Calculated properties

crystal; space group; functional; net magnetic moment μ [μ_B/atom]
Fe3Co10Pt; P3m1, no. 156; r²SCAN; 1.8
CaMnSe2; I41/amd, no. 141; HSE; 0.0